Calculated properties

crystal; symmetry; case; functional; remark; surface energy σ [J/m2]; experimental value
CaLa₂S₄ (100); I4̄2d; a different cut; r2SCAN meta-GGA; -; 0.74; -
As₂BaGe (100); I4̄2d; -; r2SCAN meta-GGA; -; 0.60; -
Sb₇Te (201̄); C2/m; -; r2SCAN+rVV10; -; 0.43; -
F₁₈Ga₃K₄Li₃Tl₂ (013); Immm; -; r2SCAN meta-GGA; -; 0.45; -
ordered ZnSnSb₀.₅P₁.₅ (100); C2; -; r2SCAN+rVV10; -; 0.82; -
half-Heusler MgPtSb; F-43m; (100) surface; r2SCAN meta-GGA; -; 1.13; -
BaNaO₆SnTa (001); P4₂/mmc; -; r2SCAN meta-GGA; may be polar; 1.34; -
Ge2P2Se6; P21/c; (110) surface; r2SCAN+D4; -; 0.20; -
In; I4/mmm; (001) surface; r2SCAN meta-GGA; -; 0.35; In (I4/mmm): mean surface energy 0.63 J/m² (generally measured just below the melting point)
MgRhSb (111); F4̄3m; -; r2SCAN+rVV10; -; 1.16; -
Fe₁₃Ir₃ (101); P4/mmm; -; r2SCAN meta-GGA; -; 2.53; -
ScZr2Ni2; C2/m; (10-1) surface, no spin; r2SCAN meta-GGA; -; 1.61; -
CdH₂O₄Pt (211̄); P2₁/c; -; r2SCAN+rVV10; -; 1.39; -
Pd8BrF15; R3; (10-11) surface; r2SCAN meta-GGA; -; 0.57; -
HfGa2Al; I4/mmm; (101) surface; r2SCAN meta-GGA; -; 1.36; -
CsNbO₆Te (011); Imma; -; r2SCAN meta-GGA; may be polar; 1.10; -